According to ωB97M-V//ωB97X-D3(BJ), gaseous CrOBr (name: bromooxochromium) (remark: spin-contaminated) has a Cr 3d share of the orbital emptied by vertical ionization of 41 %, a O 2p share of the orbital emptied by vertical ionization of 30 %, a Cr 4s share of the orbital emptied by vertical ionization of 21 %, a share of the orbital emptied by vertical ionization that lies outside the free atoms' occupied shells of 6 % and a root-mean-square radius of the orbital emptied by vertical ionization of 1.4 Å.